Computed values

formula  symmetry  functional  calculated band gap [eV]
InGeTe3  P-31m  rev-vdW-DF2  0.2